DFT results

Q: What does r²SCAN give for Ta2VC3 (P-3m1)?
A: The B0 is 298 GPa.

Task: estimate the r2SCAN+rVV10 result for WMoSe2S2 (Pmma).
Answer: B0 54 GPa

Task: estimate the r²SCAN result for Sc2Re3Al (P6_3/mmc).
Answer: B0 192 GPa

Task: estimate the r2SCAN+rVV10 result for La3AgSnS7 (P6_3).
Answer: B0 64 GPa